First-principles data

cubic Fr2KSbI6 [Fm-3m] / r²SCAN+rVV10 / average Bader charge of Fr: 0.87 e / average Bader charge of K: 0.79 e / average Bader charge of Sb: 1.12 e / average Bader charge of I: -0.61 e
orthorhombic Ba2GeS4 [Ama2] / r²SCAN+rVV10 / average Bader charge of Ba: 1.51 e / average Bader charge of Ge: 1.41 e / average Bader charge of S: -1.11 e
orthorhombic SrAu5In2 [Immm] / r2SCAN / average Bader charge of Sr: 1.48 e / average Bader charge of Au: -0.59 e / average Bader charge of In: 0.72 e
Sr4HfO6 [R-3c] / r2SCAN / average Bader charge of Sr: 1.57 e / average Bader charge of Hf: 2.57 e / average Bader charge of O: -1.47 e
MgIn [R-3m] / r2SCAN / average Bader charge of Mg: 1.40 e / average Bader charge of In: -1.40 e
orthorhombic YSc2Cu2 [Cmcm] / r2SCAN / average Bader charge of Y: 1.39 e / average Bader charge of Sc: 1.10 e / average Bader charge of Cu: -1.67 e
Ba2AgGa3Al4 [P-4m2] / r2SCAN / average Bader charge of Ba: 1.17 e / average Bader charge of Ag: -1.15 e / average Bader charge of Ga: -1.34 e / average Bader charge of Al: 0.71 e
rhombohedral Sr2CuO2F [R-3m] / r2SCAN / average Bader charge of Sr: 1.60 e / average Bader charge of Cu: 0.44 e / average Bader charge of O: -1.38 e / average Bader charge of F: -0.89 e
C24H12Br2F8N6O2 [P-1] / r²SCAN+rVV10 / average Bader charge of C: 0.39 e / average Bader charge of H: 0.19 e / average Bader charge of O: -0.79 e / average Bader charge of N: -0.80 e / average Bader charge of Br: 0.06 e / average Bader charge of F: -0.68 e
VCr3As4 [P2/m] / r2SCAN / average Bader charge of V: 1.13 e / average Bader charge of Cr: 0.97 e / average Bader charge of As: -1.01 e
Ba2BS6 [P21/c] / r²SCAN+rVV10 / average Bader charge of Ba: 1.52 e / average Bader charge of B: 1.73 e / average Bader charge of S: -0.79 e
pyrite-type manganese diselenide [Pa-3] / r2SCAN / average Bader charge of Mn: 1.16 e / average Bader charge of Se: -0.58 e
hexagonal LuIrSn [P-62m] / r2SCAN / average Bader charge of Lu: 1.67 e / average Bader charge of Ir: -1.81 e / average Bader charge of Sn: 0.13 e
tetragonal Ni2PdGa3 [P4/mmm] / r2SCAN / average Bader charge of Ni: -0.35 e / average Bader charge of Pd: -0.54 e / average Bader charge of Ga: 0.41 e
hexagonal V4C2SbS [P-6m2] / r2SCAN / average Bader charge of V: 1.35 e / average Bader charge of C: -1.80 e / average Bader charge of Sb: -0.65 e / average Bader charge of S: -1.16 e
tetragonal FeNiSn4 [P4/mcc] / r2SCAN / average Bader charge of Fe: -0.03 e / average Bader charge of Ni: -0.37 e / average Bader charge of Sn: 0.10 e